Simulation summary

[r2SCAN+rVV10] BaAg2SnTe4 [I222]: bulk modulus = 27 GPa
[DFT-r2SCAN] Al1 As2 Na1 Si3 [R3m]: density = 3.07 g/cm³, energy above competing phases = 53 meV/atom, cohesive energy = 3.78 eV/atom